PET-MAD-S 1.6 (machine-learned potential) gives a neutral Ag-on-Au antisite in PdAuAg6 (P4/mmm) (32-atom cell, from the pure elements) a formation energy E_f of 0.17 eV.
PET-OMat-S (machine-learned potential) gives a neutral Ni-on-Ti antisite (site 2 of 2) in Ti2Ni2AlSb (R3m) (24-atom cell, from the pure elements) a formation energy E_f of 2.03 eV.
optB88-vdW predicts that V_N^× in InN (36-atom cell, In-rich) (remark: doubtful: it includes the strain energy of another functional's geometry) has a formation energy E_f of 1.43 eV.
DFT (PBEsol) predicts that Ti_Ir^× in PdIrTi2Si4 (Pm, No. 6) (32-atom cell, from the pure elements) has a formation energy E_f of -0.16 eV.
PET-OMAD-S (machine-learned potential) gives a neutral Ga vacancy (site 2 of 2) in InGa2AlSb4 (Pmm2) (under -1.6% of biaxial strain in the (001) plane ({001} on the underlying tetragonal axes), 32-atom cell, from the pure elements) a formation energy E_f of 1.87 eV.
DFT (PBEsol) gives In_Al^× in AlGaIn2O6 (R3, No. 146) (40-atom cell, from the pure elements) a formation energy E_f of 3.75 eV.
PET-OMat-S+D3(BJ) (machine-learned potential) gives V_Hg^× (site 1 of 2) in Hg2CdS3 (P3m1, No. 156) (24-atom cell, from the pure elements) a formation energy E_f of 2.58 eV.
DFT (PBE) predicts that a neutral P vacancy (site 3 of 4) in Ga3Al2P4As (Cm) (30-atom cell, from the pure elements) (remark: doubtful: it includes the strain energy of another functional's geometry) has a formation energy E_f of 3.75 eV.
DFT (PBEsol) gives H_i^× in NbTiB2 (Amm2, No. 38) (28-atom cell, from the pure elements) a formation energy E_f of -0.36 eV.
DFT-LDA predicts that a neutral Ta vacancy in TaMoS3Se (P3m1) (24-atom cell, from the pure elements) (remark: doubtful: it includes the strain energy of another functional's geometry) has a formation energy E_f of 4.36 eV.
DFT (PBEsol) predicts that V_N^× (site 3 of 8) in GeSi2N4 (Pm, No. 6) (28-atom cell, from the pure elements) has a formation energy E_f of 5.53 eV.
DFT (r2SCAN) predicts that V_Rh^× in pyrite-type RhTe2 (24-atom cell, Te-rich) has a formation energy E_f of -0.37 eV.
vdW-DF-C09 predicts that H_i^× in ordered Zr0.25Ti0.75O2 (Cm, No. 8) (36-atom cell, from the pure elements) (remark: doubtful: it includes the strain energy of another functional's geometry) has a formation energy E_f of 0.39 eV.
MACE-MPA-0 (machine-learned potential) gives a neutral Li vacancy in Li2FeCl4 (Cmmm) (28-atom cell, from the pure elements) a formation energy E_f of 2.38 eV.
DFT (PBEsol) predicts that V_In^× in NaCl-type InTe (32-atom cell, Te-rich) has a formation energy E_f of -0.04 eV.
PET-OMat-S (machine-learned potential) predicts that V_Pt^× in Pd2Pt2GeSi (Pmmm, No. 47) (24-atom cell, from the pure elements) has a formation energy E_f of 1.36 eV.